According to PET-OMat-S (machine-learned potential), Hf3ZrNb2N6 (space group P3m1) (+1.2% biaxial strain parallel to (0001)) has a strain energy E_s of 3.654 meV/atom and a mean in-plane normal stress in the tension-positive convention of 4.218 GPa.

At the DFT-PBEsol level, V4AlTe8 (space group F-43m) (remark: doubtful) shows a DOS near E_F (about ±0.4 eV) of 0.463 states/eV per atom and an electron spin polarization in an energy window around E_F of 55.37 %.

According to PET-MAD-S 1.6 (machine-learned potential), WMoSe6 (space group P4/mmm) has an elastic stiffness constant C44 of 10.42 GPa.

At the optB88-vdW level, InGaO3 (space group R32) (-0.5% biaxial strain parallel to (11-20)) shows an electron effective mass of 0.16 mₑ.

At the DFT (r2SCAN) level, EuPbTe2 (space group R-3m) shows a max. atomic spin moment m_s of 6.581 μ_B.

Experiment gives unstrained AlN (wurtzite, P63mc) a band gap of 6.2 eV (300 K, direct). According to PBE+D3(BJ), wurtzite aluminum nitride ([11-20] axis strained uniaxially by -2.4%) has a calculated minimum vertical band gap of 4.464 eV.

At the DFT-PBE level, Co8NiB2Si4 (space group I-42m) shows a ΔH_f of -0.45 eV/atom.

At the DFT (LDA) level, Mo4Te3 (space group R-3m) shows a DOS near E_F (about ±0.2 eV) of 0.802 states/eV per atom.

According to DFT-PBEsol, In2AlGaO6 (space group P-6m2) has a cell volume per atom of 11.3 Å³ per atom.

According to DFT-PBEsol, B2 PdCu (space group Pm-3m) has a bulk modulus B_0 of 183 GPa.

At the DFT (LDA) level, cubic palladium diselenide shows a DOS near E_F (about ±0.4 eV) of 0.576 states/eV per atom, a G_H of 28.99 GPa, a polycrystalline Young's modulus (Hill) of 79.79 GPa, an elastic stiffness constant C11 of 147.5 GPa, an elastic stiffness constant C12 of 87.14 GPa and an elastic stiffness constant C44 of 28.22 GPa.

According to DFT-PBE, LiO2 (lithium superoxide) (space group Fd-3m) (remark: doubtful) has a DOS near E_F (about ±0.4 eV) of 2.164 states/eV per atom.